{"compound": "CH3CHCH2* ⟶ CH2CHCH2* + H* on a 15.8 nm⁻² Si-precovered, Si-terminated PtSi(011) surface (b < a < c)", "system": "1.58 nm² cell", "method": "harmonic transition-state theory on RPBE//rev-vdW-DF2", "remark": "the barrier may be too high, as the path starts above the reactants' lowest state; the surface itself rearranges; the search may have missed a lower arrangement of the layer", "log10 of the reactive sticking probability at 300 °C": -10.9}
{"compound": "polar orthorhombic (Pca21) HfO2 with Ca on 6.25% of the cation sites and compensating vacancies on 3.12% of the O sites", "system": "clamped to the polar phase's (111) plane at 0% biaxial strain, in its own lowest orientation, one quasi-random Hf30Ca2O62 cell", "method": "PBEsol", "remark": "not checked against measurements", "smallest pseudocubic lattice constant [Å]": 5.023, "length of the middle pseudocubic axis [Å]": 5.087, "largest pseudocubic lattice parameter [Å]": 5.234}